When a sheet of CrSBr (Pmmn) (2 layers) is calculated with DFT (LDA), the CBM depth below vacuum is 5.52 eV.